Calculated properties

Crystal; Symmetry; System; Method; Result
MgHgS2; R-3m; +1% biaxial strain in the (0001) plane; r²SCAN+D3(BJ); "strain energy 1.154 meV atom⁻¹; half-trace of the in-plane stress tensor (compression negative) 0.768 GPa"
tetragonal MgCdHg2Se4; No. 121; -1.6% uniaxial strain along [100]; PBEsol; "strain energy 0.504 meV atom⁻¹; uniaxial stress (+ tensile, − compressive) -0.352 GPa"
rock salt aluminum nitride; -; -2% biaxial strain in the (110) plane; r²SCAN; "strain energy 15.97 meV atom⁻¹; half-trace of the in-plane stress tensor (compression negative) -15.76 GPa"
cubic Mg6TiO8; No. 225; -0.75% uniaxial strain along [001]; rigid-ion Morse (force field); "strain energy 0.320 meV atom⁻¹; uniaxial stress (+ tensile, − compressive) -1.336 GPa"
monoclinic CuSn2GaO4; No. 12; +2% uniaxial strain along [001]; r²SCAN; "strain energy 2.887 meV atom⁻¹; uniaxial stress (+ tensile, − compressive) 3.254 GPa"
tetragonal Sr2PtH4; No. 139; -1% biaxial strain in the (001) plane; vdW-DF3-opt1; "strain energy 1.037 meV atom⁻¹; half-trace of the in-plane stress tensor (compression negative) -1.047 GPa"
rhombohedral MgCdSSe; No. 160; -0.75% biaxial strain in the (0001) plane; PET-OMAD-S (machine-learned potential); "strain energy 0.738 meV atom⁻¹; half-trace of the in-plane stress tensor (compression negative) -0.647 GPa"
monoclinic Pb3ZnSTe2Se; No. 6; -2.4% uniaxial strain along [001]; PBEsol; "strain energy 1.550 meV atom⁻¹; uniaxial stress (+ tensile, − compressive) -0.694 GPa"
monoclinic In3GaAs3Sb; No. 6; +1.5% uniaxial strain along [001]; PET-OMat-S (machine-learned potential); "strain energy 1.386 meV atom⁻¹; uniaxial stress (+ tensile, − compressive) 1.001 GPa"
trigonal InGaAl4P6; No. 156; -2% biaxial strain in the (0001) plane; MS0; "strain energy 10.19 meV atom⁻¹; half-trace of the in-plane stress tensor (compression negative) -4.076 GPa"
zinc blende beryllium sulfide; -; -2% biaxial strain in the (110) plane; PBEsol; "strain energy 8.046 meV atom⁻¹; half-trace of the in-plane stress tensor (compression negative) -4.590 GPa"
γ-indium monoselenide; -; +1.5% shear strain between [1-100] and [0001]; rVV10; "strain energy 0.221 meV atom⁻¹; shear component of the stress tensor 0.157 GPa"